First-principles data

Compound, System, Functional, Remark, Result
(101)-oriented α-cristobalite SiO2 with a single-silanol surface concentration of 4.9 × 10¹⁴ cm⁻², "C atom (bonded to 3 H and O; one of 4 alike) of intact adsorbed Hf(OMe)4, surface coverage 0.61 nm⁻²", r2SCAN ΔSCF on r2SCAN+rVV10 geometries, not checked against measurements, core-level C 1s binding-energy shift (relative to C bonded to 3 H and O in gaseous Hf(OMe)4) -0.58 eV; initial-state part of the C 1s shift (relative to C bonded to 3 H and O in gaseous Hf(OMe)4) 0.22 eV; final-state (screening) part of the C 1s shift (relative to C bonded to 3 H and O in gaseous Hf(OMe)4) -0.80 eV
a-GaZnO (Ga:Zn = 2:1), "O atom (bonded to 3 Ga; 2.72 Å from the defect) at an O vacancy holding one H (charge +1; as H on metal; the missing O was bonded to 2 Ga and 2 Zn; nearest metals Ga at 1.8 Å, Zn at 2.1 Å, Ga at 2.4 Å, Zn at 2.6 Å and Ga at 3.4 Å)", r2SCAN, "not checked against measurements; a learned potential made the glass; without the cell's charged background, about 0.2 eV higher per unit of positive charge; with the core hole its sign may differ", initial-state O 1s binding-energy shift (relative to its element's mean in the defect-free film) 0.44 eV; initial-state O 1s binding-energy shift (relative to the same atom without the defect) 0.00 eV
Zn(C2H5)2Cl(ads) → Zn(C2H5)2(ads) + Cl(ads) on the Ru(0001) surface, -, harmonic transition-state theory on RPBE//rev-vdW-DF2, a reactant or product has no intact minimum; further bonds break past the saddle, log10 of the forward rate constant in s⁻¹ (200 °C) 11.5; log10 of the forward rate constant in s⁻¹ (300 °C) 11.7; log10 of the forward rate constant in s⁻¹ (400 °C) 11.8
AlN, "N-site O (O_{N}), q = -1, O relaxed off-site, no electron–phonon scattering, defect density 1e20 cm⁻³", HSE06 (partly with r2SCAN force constants) + T-matrix and Boltzmann transport, the same calculation in r2SCAN missed its lab check on dopants that give free carriers; the defect's scattering is probably a little low, mean phonon-defect scattering rate from the force-constant change alone (2 THz) 92 ns⁻¹; mean phonon-defect scattering rate from the force-constant change alone (3 THz) 44 ns⁻¹; mean phonon-defect scattering rate from the force-constant change alone (4 THz) 29 ns⁻¹; mean phonon-defect scattering rate from the force-constant change alone (6 THz) 120 ns⁻¹; mean phonon-defect scattering rate from the force-constant change alone (8 THz) 110 ns⁻¹; mean phonon-defect scattering rate from the force-constant change alone (12 THz) 120 ns⁻¹